Compound & Space group & Theory & Result \\
\hline
CuTa$_{4}$Te$_{4}$Se$_{4}$ & F$\bar{4}$3m & r2SCAN & imaginary part of the interband dielectric function at 3 eV 7.9; imaginary part of the interband dielectric function at 5 eV 6.9 \\
Cs$_{2}$NaFe(CN)$_{6}$ & P2$_{1}$/c & r2SCAN & hole effective mass along the b axis 14 mₑ; effective mass of holes at an angle of 5° to [10$\bar{1}$] 15 mₑ; m* of holes at 25° from the normal to (100) 23 mₑ \\